Compound & System & Functional & Length of the new Zr-N bond in the product [Å] \\
\hline
β-Si$_3$N$_4$(0001) substrate with reactive-site densities of 6.0 NH$_2$/nm² and 6.0 NH/nm² & reaction N-H* + ZrCl4 → N-ZrCl3* + HCl (first ligand exchange), 1.50 nm² slab cell & r²SCAN+rVV10 & 2.14 \\